Calculations on CuAgF4 in P2_1/c with hybrid DFT (HSE06) yield a computed minimum direct energy gap of 2.79 eV.
With r2SCAN+U, we obtain for CoF3 in C2/m a maximum magnetic moment on an individual atom of 3.11 μB, a spontaneous magnetization of 0.00 T and a FM stabilisation energy against the most favourable competing order of -154 meV per magnetic atom. Experimentally, CoF3 (R-3c) has an ordered moment of 4.4 μB (for Co, 4.2 K).
With DFT (r2SCAN), we obtain for Ni2HfMgP2 in P2_1/m a volume of 13.6 A^3/atom.
Calculations on IrSnTlBr6 in R3 with vdW-DF-cx yield a formation energy from the elements of -0.55 eV per atom.
Calculations on AlCuCs2F6 in P4/mmm with hybrid DFT (HSE06) yield a computed band gap Eg of 3.97 eV.
With DFT (r2SCAN), we obtain for CuBaSi2O6 in P4/mmm a ρ of 4.13 g/cm^3, a formation energy with respect to competing phases of 23 meV/atom and an atomization energy per atom of 5.90 eV per atom.
With r2SCAN+rVV10, we obtain for IrSiAs in Pmn2_1 a bulk modulus of 187 GPa.
With DFT (r2SCAN), we obtain for CNCl in Pmmn a magnetic moment of 0.00 Bohr magnetons per atom.
With DFT (r2SCAN), we obtain for Al7Be2Pt6 in C2/m a volume of 15.3 A^3/atom.
With HSEsol, we obtain for Be3CdS4 in P-43m a magnetic moment of 0.00 Bohr magnetons per atom.
With DFT (PBEsol), we obtain for Zr2TiCu3 in P63/mmc a ρ of 7.53 g/cm^3 and a total DOS at the Fermi energy of 1.04 per eV per atom.
Calculations on CaCO3 in P6322 with optB86b-vdW yield a ρ of 2.68 g/cm^3 and a formation energy with respect to competing phases of 15 meV/atom. When CaCO3 (trigonal (marble), R-3c) is measured, the density is 2.71 g/cm³.
Calculations on RbCo2F6 in F-43m with r2SCAN+U yield a ρ of 4.16 g/cm^3.
With hybrid DFT (HSE06), we obtain for KCdAs in P4/nmm a computed minimum direct energy gap of 0.90 eV.
With DFT (PBE), we obtain for AlScBe2O5 in Cc a formation energy from the elements of -2.90 eV per atom.
With DFT (r2SCAN), we obtain for Al2ZnCo in P4_2/mnm a magnetic moment of 0.00 Bohr magnetons per atom.
Calculations on PdK2RbF5 in P4/mbm with DFT (r2SCAN) yield a bulk modulus of 31 GPa.
Calculations on Ba3As6P8 in C2/m with hybrid DFT (HSE06) yield a computed minimum direct energy gap of 1.90 eV.
With r2SCAN+U, we obtain for CrBO3 in Pnma a FM stabilisation energy against the most favourable competing order of -1 meV per magnetic atom.
With r2SCAN+rVV10, we obtain for CuNbZr2 in P4/nmm a formation energy from the elements of -0.06 eV per atom.
Calculations on LuRu2B2 in I4/mmm with DFT (r2SCAN) yield a magnetic moment of 0.00 Bohr magnetons per atom.
Calculations on Gd3O2Cl5 in P21/m (anion: Cl, start: crystal) with r2SCAN+rVV10 (remark: the crystal is unstable) yield an energy change on hydrolysis to give HCl of -0.32 eV per H₂O.
Calculations on U2O4BrCl3 in C2/m with r2SCAN+U yield a formation energy from the elements of -2.44 eV per atom.
Calculations on Cs2CrI4 in P4/mmm with r2SCAN+rVV10 yield a magnetic moment of 0.00 Bohr magnetons per atom.